Computed values

* NbWSe₂Te₂ (P3m1, no. 156): rev-vdW-DF2 density of states within about 0.2 eV of the Fermi level 0.561 states/eV per atom, shear modulus (Hill average) 22.38 GPa, Young's modulus (Hill average) 57.08 GPa, elastic constant C11 131.9 GPa, elastic constant C12 35.57 GPa, elastic constant C13 11.80 GPa
* CuAuZnPbSe₄ (I-4, no. 82): r²SCAN density of states within about 0.2 eV of the Fermi level 0.348 states/eV per atom
* HfZrTi₂As₂ (I4mm, no. 107): LDA density of states within about 0.2 eV of the Fermi level 0.502 states/eV per atom
* InBiS (P2₁/m, no. 11): PBEsol density of states within about 0.2 eV of the Fermi level 0.163 states/eV per atom
* ScAgPdIn (I-4m2, no. 119), in the ScIrPdIn lattice: r2SCAN+rVV10 density of states within about 0.2 eV of the Fermi level 0.460 states/eV per atom, mean Fermi velocity 5.075 10⁵ m/s
* Mo2IrZn (P4/mmm): BEEF-vdW density of states within about 0.2 eV of the Fermi level 0.932 states/eV per atom, mean Fermi velocity 3.610 10⁵ m/s
* V₃Cu (Cmmm, no. 65): PBEsol density of states within about 0.2 eV of the Fermi level 0.916 states/eV per atom, mean Fermi velocity 3.249 10⁵ m/s, shear modulus (Hill average) 57.64 GPa, Young's modulus (Hill average) 156.9 GPa, Poisson's ratio (Hill average) 0.361, longitudinal speed of sound in a polycrystal 6.078 km/s
* ScRhZn₂ (I4/mmm, no. 139), in the ScRhCu₂ lattice: MS2 density of states within about 0.2 eV of the Fermi level 0.259 states/eV per atom, mean Fermi velocity 7.862 10⁵ m/s
* Co₂HfSi₂ (I4/mmm, no. 139), (100) plane strained biaxially by +3%, remaining dimensions unchanged: LDA density of states within about 0.2 eV of the Fermi level 0.578 states/eV per atom
* Ta₄WMoRu₂ (Amm2, no. 38): vdW-DF3-opt1 density of states within about 0.2 eV of the Fermi level 0.349 states/eV per atom
* Sr₂PdPtPb₆ (Amm2, no. 38), in the Sr₂PdPtSn₆ lattice: PBEsol density of states within about 0.2 eV of the Fermi level 0.348 states/eV per atom
* Ti₂MoGa (P4/mmm, no. 123), in the Ti₂MoAl lattice: PBEsol density of states within about 0.2 eV of the Fermi level 0.674 states/eV per atom, mean Fermi velocity 3.544 10⁵ m/s
* Zr₄CN₂ (I4/mmm, no. 139): rev-vdW-DF2 density of states within about 0.2 eV of the Fermi level 0.522 states/eV per atom
* cubic perovskite BaNbO₃ (Pm-3m, no. 221), under 10 GPa: PBEsol density of states within about 0.2 eV of the Fermi level 0.227 states/eV per atom, shear modulus (Hill average) 109.1 GPa, Young's modulus (Hill average) 282.9 GPa, elastic constant C11 436.0 GPa, elastic constant C12 129.6 GPa, elastic constant C44 86.67 GPa
* V2AlC MAX phase (P63/mmc), +3% uniaxial strain along [1-100]: optB88-vdW density of states within about 0.2 eV of the Fermi level 0.615 states/eV per atom, energy relative to the unstrained cell 9.507 meV/atom, uniaxial stress, positive in tension 7.984 GPa
* ordered Ba₀.₇₅Ca₀.₂₅ (P-6m2, no. 187): HSE06 density of states within about 0.2 eV of the Fermi level 1.208 states/eV per atom
* TiAl₃ (Pm-3m, no. 221), under 12 GPa: r2SCAN+SOC density of states within about 0.2 eV of the Fermi level 0.507 states/eV per atom
* α-Ti (P6₃/mmc, no. 194): HSE06 density of states within about 0.2 eV of the Fermi level 0.551 states/eV per atom, mean Fermi velocity 4.328 10⁵ m/s
* B2 TiRu (Pm-3m): WC density of states within about 0.2 eV of the Fermi level 0.255 states/eV per atom, mean Fermi velocity 7.181 10⁵ m/s
* NiAgAl (Cmcm, no. 63): PBEsol+SOC density of states within about 0.2 eV of the Fermi level 0.421 states/eV per atom
* D022 TaPt3 (I4/mmm): r2SCAN+rVV10 density of states within about 0.2 eV of the Fermi level 0.356 states/eV per atom, mean Fermi velocity 5.676 10⁵ m/s
* TaAgZn₂ (P4mm, no. 99): PBEsol density of states within about 0.2 eV of the Fermi level 0.324 states/eV per atom, mean Fermi velocity 6.897 10⁵ m/s, shear modulus (Hill average) 60.95 GPa, Young's modulus (Hill average) 159.5 GPa, elastic constant C11 231.9 GPa, elastic constant C12 94.45 GPa
* Zr₂AuAl₂ (P4/mbm, no. 127): LDA density of states within about 0.2 eV of the Fermi level 0.373 states/eV per atom
* MoAs₂ (C2/m, no. 12): PBEsol density of states within about 0.2 eV of the Fermi level 0.350 states/eV per atom